At the r2SCAN level, Y7NbSn16 [#2] shows a shear modulus of 41 GPa and a tensile modulus of 102 GPa.
At the r2SCAN level, K2Zn2PdO4 [P42/m] shows a shear modulus of 24 GPa and a tensile modulus of 63 GPa.
At the r2SCAN+rVV10 level, magnesium thioindate [#74] shows a shear modulus of 29 GPa and a tensile modulus of 77 GPa.
According to r2SCAN, In2TeO5 [#62] has a shear modulus of 57 GPa and a tensile modulus of 151 GPa.
According to r2SCAN, RbHf4N5 [#186] has a shear modulus of 108 GPa and a tensile modulus of 269 GPa.
At the r2SCAN+rVV10 level, Li3Ba2AgTe4 [Pmc21] shows a shear modulus of 19 GPa and a tensile modulus of 47 GPa.
At the r2SCAN level, MgPt2Sn3 [P-4m2] shows a shear modulus of 38 GPa and a tensile modulus of 101 GPa.
At the PBEsol level, BaCaPd3PtTl2In2 [#6] shows a shear modulus of 12 GPa and a tensile modulus of 34 GPa.
At the PBEsol level, Li6Sr2PbO6 [#148] shows a shear modulus of 51 GPa and a tensile modulus of 128 GPa.
At the r2SCAN level, Sc6Ni15Si7 [#160] shows a shear modulus of 88 GPa and a tensile modulus of 224 GPa.
At the r2SCAN level, BaPtAl4Si2 [P4/mmm] shows a shear modulus of 62 GPa and a tensile modulus of 153 GPa.
According to r2SCAN, ZrC8 [#191] has a shear modulus of 129 GPa and a tensile modulus of 323 GPa.